Simulation summary

Mg2CdZnO4 in R-3m, at 15 GPa / r²SCANh / calculated band gap 3.65 eV